## low-density amorphous structure of InGaZnO4 at 5.53 grams per cubic centimetre, In atom (bonded to 6 O; to 5 O without the defect; 2.79 Å from the defect) at interstitial H (charge -1; as a hydroxyl; nearest metals Zn at 2.4 Å, Ga at 2.5 Å, In at 2.5 Å, In at 2.8 Å and Ga at 3.2 Å)
LAK on r²SCAN geometries results
remark: such values missed their lab check, which had only other elements; a learned potential made the glass; metals trap two of the electrons, and in HSE06 such forms are almost never as stable as charge +1; includes a lasting rearrangement of the glass
quadrupole coupling C_Q of ¹¹⁵In: -278 MHz